- BrIK₆O₂ (P4/mmm): r2SCAN+rVV10 hull distance 2 meV atom⁻¹, crystal binding energy relative to isolated atoms 2.90 eV per atom, calculated density 2.80 g cm⁻³, formation energy E_f calculated with spin–orbit coupling (SOC) -1.477 eV per atom